First-principles data

When polar orthorhombic Hf0.5Zr0.5O2 (space group Pca2_1) with 9.38% of the cations replaced by Sc and 9.38% by P (cell and ions relaxed to zero stress, single Hf13Zr13Sc3P3O64 SQS cell) is calculated with HSE06 hybrid DFT (remark: not checked against measurements), the calculated electronic band gap (counting any defect levels) is 5.45 eV.

We ran HSE06 on r²SCAN+rVV10 geometries on a BaTiO3-based perovskite alloy with 1 Na on the Ba sublattice and 1 Nb on the Ti sublattice per 8 formula units (single SQS, zero stress, space group R3m) (remark: not checked against measurements) and found that its calculated electronic band gap is 3.59 eV.

We ran HSE06 on r²SCAN+rVV10 geometries on an untwisted (0°) GaS bilayer with AbbA BccB interlayer registry (under +4% biaxial strain, stacking listed bottom to top, anions in uppercase) (remark: not checked against measurements) and found that its calculated electronic band gap is 2.24 eV.

We ran r2SCAN meta-GGA on Li-doped rocksalt ZnO with 4.17% cation substitution and charge-compensating vacancies on 2.08% of the oxygen sites (cell and ions relaxed to zero stress, single Zn46Li2O47 SQS cell) (remark: the same calculation in HSE06 missed its lab check) and found that its calculated electronic band gap (counting any defect levels) is 1.35 eV.

When 1L-ZrS2 on polar 1L-In2Te3 (α-In2Se3 type) (2×2 ZrS2 on the tetrahedral side of a √3×√3 polar layer strained to match, 30° twist, P toward ZrS2) is calculated with rev-vdW-DF2 with spin-orbit coupling (remark: not checked against measurements; rough, as the gap is nearly or fully closed; a negative gap means that bands overlap), the calculated electronic band gap is -0.11 eV.

When a bilayer of BiTeI (I-Bi-Te from the bottom) on BiTeI (Te-Bi-I from the bottom) in AbC AcB stacking (stacking written from the bottom layer up, anion sites capitalized) is calculated with rev-vdW-DF2 (remark: not checked against measurements), the calculated electronic band gap is 1.41 eV.

We ran HSE06 on r²SCAN+rVV10 geometries on wurtzite AlN co-doped with Be (12.5% of cation sites) and Ge (12.5% of cation sites) (cell and ions relaxed to zero stress, single Al36Be6Ge6N48 SQS cell) (remark: this method missed its lab check) and found that its calculated electronic band gap (counting any defect levels) is 4.28 eV.

When Pbca HfO2 doped with 3.12% Mg on the cation sublattice, with 1.56% charge-compensating plus 1.56% uncompensated vacancies on the O sublattice (cell and ions relaxed to zero stress, single Hf31MgO62 SQS cell) is calculated with HSE06 on r²SCAN+rVV10 geometries (remark: not checked against measurements), the calculated electronic band gap (counting any defect levels) is 2.66 eV.

We ran r²SCAN+rVV10 on wurtzite GaN with Mg on 25% of the cation sites and W on 8.33% of the cation sites (stress-free, one quasi-random Ga32Mg12W4N48 cell) (remark: the same calculation in HSE06 missed its lab check) and found that its calculated electronic band gap (counting any defect levels) is 0.81 eV.

We ran HSE06 on r²SCAN+rVV10 geometries on wurtzite AlN co-doped with Zn (16.7% of cation sites) and Zr (16.7% of cation sites) ((0001) thin film, +2% epitaxial strain, one Al32Zn8Zr8N48 SQS supercell, lowest unconstrained path found for ferroelectric switching of 48 f.u.) and found that its calculated electronic band gap (at the transition state) is 2.92 eV.

When t-phase HfO2 (P42/nmc) with 6.25% Sc (cation-site basis) and 1.56% compensating O vacancies (O-site basis) (in-plane cell vectors of the polar phase's (111) plane scaled by 0% biaxial strain, own orientation of lowest energy, one special quasi-random Hf30Sc2O63 cell) is calculated with r2SCAN meta-GGA (remark: not checked against measurements; the tetragonal cell is distorted, and is tetragonal only on average), the calculated electronic band gap (counting any defect levels) is 4.67 eV.

When strontium-doped Hf0.5Zr0.5O2, antipolar orthorhombic phase (Pbca), 6.25% of cation sites doped, 3.12% of oxygen sites vacant as compensation (in-plane cell vectors of the polar phase's (111) plane scaled by 0% biaxial strain, own orientation of lowest energy, one special quasi-random Hf15Zr15Sr2O62 cell) is calculated with r2SCAN meta-GGA (remark: not checked against measurements), the calculated electronic band gap (counting any defect levels) is 4.38 eV.

We ran HSE06 on r²SCAN+rVV10 geometries on tetragonal (P42/nmc) Hf0.75Zr0.25O2 with Si on 6.25% of the cation sites (stress-free, one quasi-random Hf23Zr7Si2O64 cell) (remark: not checked against measurements; the tetragonal cell is distorted, and is tetragonal only on average) and found that its calculated electronic band gap (counting any defect levels) is 5.99 eV.

When In-doped m-ZrO2 (P21/c), 6.25 cat% In, with 1.56% compensating O vacancies (in-plane cell vectors of the polar phase's (001) plane scaled by 0% biaxial strain, own orientation of lowest energy, one special quasi-random Zr30In2O63 cell) is calculated with r²SCAN+rVV10 (remark: not checked against measurements), the calculated electronic band gap (counting any defect levels) is 3.82 eV.

When Na-doped wurtzite Zn0.67Mg0.33O with 8.33% cation substitution and compensating O vacancies on 4.17% of O sites (zero external stress, single Zn28Mg16Na4O46 SQS cell, lowest-lying free (unconstrained) switching path found, 48-f.u. cell) is calculated with HSE06 on r²SCAN+rVV10 geometries, the calculated electronic band gap (at the transition state) is 2.73 eV.

We ran HSE06 on r²SCAN+rVV10 geometries on polar orthorhombic HfO2 (space group Pca2_1) with 6.25% of the cations replaced by Al and 6.25% by V (cell and ions relaxed to zero stress, single Hf28Al2V2O64 SQS cell) (remark: not checked against measurements) and found that its calculated electronic band gap (counting any defect levels) is 3.34 eV.

When strontium-doped HfO2, antipolar orthorhombic phase (Pbca), 3.12% of cation sites doped, 1.56% of oxygen sites vacant as compensation (in-plane cell vectors of the polar phase's (001) plane scaled by +2% biaxial strain, own orientation of lowest energy, one special quasi-random Hf31SrO63 cell) is calculated with r2SCAN meta-GGA (remark: not checked against measurements), the calculated electronic band gap (counting any defect levels) is 4.70 eV.

We ran DFT (PBEsol) on polar orthorhombic ZrO2 (space group 29) with cation-site Sc at 12.5% and compensating O vacancies on 3.12% of the O sublattice (in-plane cell vectors of the polar phase's (001) plane scaled by +2% biaxial strain, own orientation of lowest energy, one special quasi-random Zr28Sc4O62 cell) (remark: not checked against measurements) and found that its calculated electronic band gap (counting any defect levels) is 3.58 eV.

We ran optB86b-vdW on a bilayer van der Waals heterostructure of MgCl2 on GaS with parallel AbbA CaB stacking (site order bottom to top, uppercase = anion, coherently strained layers) (remark: not checked against measurements) and found that its calculated electronic band gap is 2.46 eV.

We ran HSE06 on r²SCAN+rVV10 geometries on NaCl-type Al0.67Sc0.33N with 2.08% Zn and 2.08% Hf substitution on the cation sublattice (cell and ions relaxed to zero stress, single Al30Sc16HfZnN48 SQS cell) (remark: this method missed its lab check) and found that its calculated electronic band gap (counting any defect levels) is 2.48 eV.

When a bilayer of H-WSeTe (Se-W-Te from the bottom) in AbA CaC stacking (sites lettered from the bottom, anions in capitals) is calculated with HSE06 on r²SCAN+rVV10 geometries (remark: not checked against measurements), the calculated electronic band gap is 1.06 eV.

We ran HSE06 on r²SCAN+rVV10 geometries on a (001) MgO/ZnO superlattice in the rock-salt structure (alternating 1 and 1 cation layers, stress-free, space group P4/mmm) (remark: not checked against measurements) and found that its calculated electronic band gap is 3.55 eV.

When ZB AlN containing 16.7% calcium and 16.7% germanium (cation basis) (cell and ions relaxed to zero stress, single Al32Ca8Ge8N48 SQS cell) is calculated with HSE06 on r²SCAN+rVV10 geometries (remark: this method missed its lab check), the calculated electronic band gap (counting any defect levels) is 3.10 eV.

When AbC AcB-stacked ZrSSe on SnS2, with ZrSSe ordered Se-Zr-S from the bottom (site order bottom to top, uppercase = anion, coherently strained layers) is calculated with r²SCAN+rVV10 (remark: not checked against measurements), the calculated electronic band gap is 0.85 eV.

When polar orthorhombic HfO2 (space group 29) with cation-site Ba at 6.25% and compensating O vacancies on 3.12% of the O sublattice (in-plane cell vectors of the polar phase's (111) plane scaled by +2% biaxial strain, own orientation of lowest energy, one special quasi-random Hf30Ba2O62 cell) is calculated with HSE06 on r²SCAN+rVV10 geometries (remark: not checked against measurements), the calculated electronic band gap (counting any defect levels) is 5.54 eV.

When a parallel bilayer of CdI2 in AbC BcA stacking (sites lettered from the bottom, anions in capitals) is calculated with r²SCAN+rVV10 (remark: not checked against measurements), the calculated electronic band gap is 2.67 eV.

We ran HSE06 on r²SCAN+rVV10 geometries on wurtzite AlN with Ga on 16.7% of the cation sites and Gd on 16.7% of the cation sites (stress-free, one quasi-random Al32Ga8Gd8N48 cell) (remark: this method missed its lab check; 4f levels left out) and found that its calculated electronic band gap (counting any defect levels) is 3.96 eV.

We ran HSE06 on r²SCAN+rVV10 geometries on polar orthorhombic ZrO2 (space group 29) with cation-site Er at 6.25% and compensating O vacancies on 1.56% of the O sublattice (Zr30Er2O63 SQS (one configuration), (001) film strained biaxially by +2%, collective polarization reversal with role reversal of polar and spacer layers) (remark: 4f levels left out) and found that its calculated electronic band gap (at the transition state) is 4.96 eV.

We ran DFT (PBEsol) on rock-salt Zn0.67Mg0.33O with 4.17% Ce substitution and 4.17% compensating cation vacancies (both per cation site) (cell and ions relaxed to zero stress, single Zn28Mg16Ce2O48 SQS cell) (remark: the same calculation in HSE06 missed its lab check) and found that its calculated electronic band gap (counting any defect levels) is 1.35 eV.

When polar orthorhombic (Pca21) ZrO2 with Al on 12.5% of the cation sites and compensating vacancies on 3.12% of the O sites (clamped to the polar phase's (001) plane at +2% biaxial strain, in its own lowest orientation, one quasi-random Zr28Al4O62 cell) is calculated with r²SCAN+rVV10 (remark: not checked against measurements; the best-oriented polar phase is strongly distorted), the calculated electronic band gap (counting any defect levels) is 4.24 eV.

When polar orthorhombic ZrO2 (space group Pca2_1) with 9.38% of the cations replaced by Y and 9.38% by V (no applied stress, one quasirandom Zr26Y3V3O64 supercell, single-domain homogeneous reversal, Pbcm-mediated, O crossing from one side of the cation planes to the other) is calculated with HSE06 on r²SCAN+rVV10 geometries (remark: the polar phase is strongly distorted), the calculated electronic band gap (at the transition state) is 3.28 eV.

We ran HSE06 hybrid DFT on Al-Mo co-doped m-HfO2 (P21/c), 12.5 cat% Al and 6.25 cat% Mo (cell and ions relaxed to zero stress, single Hf26Al4Mo2O64 SQS cell) (remark: not checked against measurements) and found that its calculated electronic band gap (counting any defect levels) is 3.39 eV.